DFT results

At the HSE06 level, HfRu2Sb [P4/mmm] (remark: doubtful: it includes the strain energy of another functional's geometry) shows a heat of formation of -0.64 eV/atom. At the PET-OMat-S (machine-learned potential) level, Na4Ag2PSb [Amm2] shows a heat of formation of -0.35 eV/atom. At the MACE-MPA-0 (machine-learned potential) level, Cd6HgSe3Te4 [R3m] shows a heat of formation of -0.49 eV/atom. According to LAK, Sc2CAs [P63/mmc] has a heat of formation of -0.88 eV/atom. According to LDA, PbCd2ZnSe4 [Pm] (remark: doubtful: it includes the strain energy of another functional's geometry) has a heat of formation of -0.42 eV/atom. At the r²SCAN level, chalcopyrite NaPN2 shows a heat of formation of -0.80 eV/atom. According to PBEsol, MgTa2C [R-3m] has a heat of formation of -0.30 eV/atom. At the HSE06 level, Ti4RhPd [P4/mmm] (remark: doubtful: it includes the strain energy of another functional's geometry) shows a heat of formation of -0.64 eV/atom. According to WC, Ta2Nb3W [R-3m] (remark: doubtful: it includes the strain energy of another functional's geometry) has a heat of formation of 0.09 eV/atom. According to r²SCAN, Sn3Ge2Si3 [Cm] has a heat of formation of 0.12 eV/atom. At the r²SCAN level, Cd2SnGeAs4 [I-42m] shows a heat of formation of -0.14 eV/atom. According to HSE06, SnSi3CGe3 [R3m] has a heat of formation of 0.22 eV/atom.